* NbW2O8 (niobium tungsten oxide) (P21/m, no. 11), (100) surface plane: r2SCAN+rVV10 work function φ 5.94 eV